Computed values

| formula | symmetry | system | functional | remark | result |
|---|---|---|---|---|---|
| CoCuAu2In2 | C2/m | - | vdW-DF-cx | - | density of states within about 0.4 eV of the Fermi level 0.464 states/eV per atom |
| TaSn4S6Se4 | P3m1 | As substituting for S (site 6 of 6), 1 in 18 | DFT-r2SCAN | doubtful: it includes the strain energy of another functional's geometry | substitution energy 1.98 eV |
| B<sub>6</sub>Fe<sub>3</sub>Ni<sub>20</sub> | Fm-3m | neutral antisite B on the Ni sublattice (12-fold site), supercell size: 29 atoms | PBEsol+DMFT | - | largest lasting moment of a d shell in the paramagnet 2.778 μB; largest instantaneous moment of a d shell 2.929 μB |
| FeAl5 | Pmma | (001) surface, 6.9 Å film | MACE-MPA-0 (machine-learned potential) | - | surface energy 1.10 J/m2 |
| Bi<sub>2</sub>FeO<sub>6</sub>Sn | P2<sub>1</sub>/c | - | DFT-HSE06 | - | calculated band gap 2.82 eV |
| RuTa<sub>6</sub>W<sub>5</sub> | Immm | neutral H at an interstitial site, vs. pure elements, 24 atoms/cell | DFT-HSE06 | doubtful: it includes the strain energy of another functional's geometry | formation energy -0.08 eV |
| Ga<sub>3</sub>RhSc<sub>4</sub>(110) slab | P4/mmm | slab thickness = 7.0 Å | HSEsol | - | density of states within about 0.2 eV of the Fermi level 0.613 states/eV per atom |
| Ga<sub>3</sub>PtSr | C2/c | Li dopant on a Ga site (5-fold site), on 1 of 18 sublattice sites | DFT-HSE06 | - | substitution energy 0.77 eV |
| Sn<sub>3</sub>Te<sub>4</sub> | R-3m | Bi dopant on a Sn site (site 2 of 2), on 1 of 12 sublattice sites | BEEF-vdW | - | density of states within about 0.4 eV of the Fermi level 0.499 states/eV per atom |
| CuPd<sub>4</sub>Sn | C2/m | neutral vacant Pd site (next to 2 Cu, 7 Pd and 3 Sn), vs. pure elements, 36 atoms/cell | DFT-HSE06 | doubtful: it includes the strain energy of another functional's geometry | formation energy 1.25 eV |
| CoNi<sub>2</sub>Zn | I4/mmm | Pt dopant on a Co site, on 1 of 8 sublattice sites | N12 | doubtful | net spin moment of the cell 14.74 μB |
| ζ-C<sub>3</sub>V<sub>4</sub>(10-11) slab | - | slab thickness = 7.5 Å | DFT-HSE06 | - | work function 4.79 eV |
| CdSn4Te5 | I4 | (110) surface, 13.9 Å film | DFT-HSE06 | - | ionization potential 4.44 eV |
| Sc4RuPd3 | P4/mmm | Ir substituting for Ru, 1 in 4 | optB88-vdW | doubtful: it includes the strain energy of another functional's geometry | substitution energy -0.89 eV |
| CaGe<sub>2</sub>LaNi<sub>4</sub> | P-6m2 | - | PET-OMat-S (machine-learned potential) | - | formation energy -0.50 eV/atom |
| SbY<sub>2</sub> | - | (001)-oriented film, thickness ~8 Å, Lu replacing the outermost Y atoms | DFT (LDA) | - | work function 3.09 eV |